- HCO adsorbed on the Ru(0001) surface precovered with 9.8 × 10^14 O atoms/cm², 1.02 nm² of surface per periodic cell: RPBE//rev-vdW-DF2 (remark: the same calculation in rev-vdW-DF2 missed its lab check on clean surfaces) formation energy (gas-phase references: CH<sub>4</sub>, H<sub>2</sub>O, H<sub>2</sub>) 2.56 eV
- indium zinc oxide (amorphous, 1 In per 5 Zn), In atom (bonded to 5 O; 3.11 Å from the defect) at an O vacancy (charge +2; the missing O was bonded to 1 In and 3 Zn; nearest metals Zn at 2.4 Å, Zn at 2.5 Å, Zn at 2.7 Å, Zn at 3.1 Å and In at 3.1 Å): LAK on r2SCAN geometries (remark: such values missed their lab check, which had only other elements; a learned potential made the glass; includes a lasting rearrangement of the glass) C_Q (e²qQ/h) of ¹¹⁵In 445 MHz
- HBr-modified Si(100) (5.1 HBr nm⁻² added to the bare p(2×2) buckled-dimer surface), recoil ejection of SiH2 from the surface, SiH<sub>2</sub> with 2 Si-Si bonds to the surface given 6.18 eV of translational energy straight out along the normal, its Si starting 2.05 Å under the highest atom, single run in a 1.18 nm² cell at 0 K: r2SCAN molecular dynamics kinetic energy of the SiH<sub>2</sub> centre-of-mass motion normal to the surface after 139.02 fs 0.33 eV
- Ba,Ta co-doped antipolar orthorhombic Pbca Hf<sub>0.5</sub>Zr<sub>0.5</sub>O<sub>2</sub> with 6.25% Ba and 12.5% Ta on the cation sites, zero external stress, random alloy modelled by one Hf<sub>13</sub>Zr<sub>13</sub>Ta<sub>4</sub>Ba<sub>2</sub>O<sub>64</sub> SQS: r2SCAN+rVV10 (remark: not checked against measurements) pseudocubic short-axis length 5.043 angstrom, pseudocubic lattice parameter b<sub>pc</sub>, with a<sub>pc</sub> ≤ b<sub>pc</sub> ≤ c<sub>pc</sub> 5.098 angstrom, longest pseudocubic lattice constant 5.272 angstrom
- a-InGaZnO (In:Ga:Zn = 4:1:1), O atom (bonded to 3 In; 3.45 Å from the defect) at interstitial H (charge -1; as H on metal; nearest metals Zn at 1.6 Å, In at 1.9 Å, Ga at 2.8 Å, In at 2.9 Å and Ga at 3.0 Å): r2SCAN (remark: such values missed their lab check; a learned potential made the glass; usually not the lowest form at this charge; includes a lasting rearrangement of the glass) ¹⁷O C_Q 5.85 MHz, quadrupole asymmetry parameter η 0.44
- one F atom on free-standing monolayer 1H-WSe<sub>2</sub> with two Se vacancies, one in each face and as close as they can be: RPBE-D3(0) on r2SCAN+rVV10 geometries (remark: barely checked against measurements) E<sub>b</sub> (most stable site, vs. free atom, positive when bound) 3.54 eV, adsorption energy vs ½ F<sub>2</sub> at the lowest-energy site -2.56 eV, relative stability vs an adatom on the pristine sheet at the deepest site (negative = more stable) -1.87 eV
- SiMe3Cl adsorbed on GaAs(100)-(2×2), ending in As-S pairs, molecular adsorption, coverage 0.78 nm⁻²: ωB97M-V//r2SCAN+rVV10 (remark: not checked against measurements) E<sub>ads</sub> (negative for stable adsorption) -0.71 eV
- amorphous In-Ga-Zn oxide (In:Ga:Zn = 2:1:1), O atom (bonded to 2 In and 1 Ga at 1.89 to 2.12 Å), defect-free, quenched sample 8: r2SCAN (remark: such values missed their lab check; a learned potential made the glass) ¹⁷O C_Q 4.87 MHz, quadrupole asymmetry parameter η 0.13
- zinc-blende InP (F-43m), Be on In's site next to Sn on In's site, charge 0, Cs symmetry, local vibrational mode: the 2nd highest of 6: HSE06 at r2SCAN's lattice harmonic wavenumber for a supercell of 64 lattice sites with single-k-point sampling 453 1/cm
- Si2N2O (Cmc21), Al on Si's site next to P on Si's site, charge +1, spin 1/2, about C1 symmetry, nucleus: Al with 1 O at 1.74 Å and 3 N at 1.79 to 1.92 Å, part of the defect, 1.92 Å from the atom with the most spin: HSE06 (remark: the isotropic part lacks core polarization) smallest-magnitude principal component of A(²⁷Al) -21.4 MHz, ²⁷Al principal hyperfine constant A<sub>ii</sub> (middle in magnitude) -23.1 MHz, largest-magnitude principal value of the ²⁷Al hyperfine tensor -23.7 MHz
- a-Ru<sub>30</sub>Ta<sub>45</sub>C<sub>25</sub>, melt-and-quench method: PBEsol (remark: a learned potential made the glass) shortest d(C–C) 2.59 angstrom, smallest distance between carbon and ruthenium atoms 1.95 angstrom, smallest distance between carbon and tantalum atoms 2.05 angstrom, shortest d(Ru–Ru) 2.34 angstrom, smallest distance between ruthenium and tantalum atoms 2.36 angstrom, shortest d(Ta–Ta) 2.67 angstrom
- amorphous Ga-Zn oxide (Ga:Zn = 1:2), O atom (bonded to 2 Ga and 1 Zn at 1.84 to 1.91 Å), defect-free, quenched sample 5: HSE06 on r2SCAN geometries (remark: such values missed their lab check; a learned potential made the glass) ¹⁷O C_Q 4.89 MHz